Task: estimate the DFT-r2SCAN result for Ce3RhPt2InPb2 in Amm2, #38.
Answer: calculated energy band gap 0.00 eV

Task: estimate the DFT-r2SCAN result for Sc2GaSb in Cmcm, #63.
Answer: NN Ga–Ga separation 2.61 Å and d_NN(Sc–Sb) 2.84 Å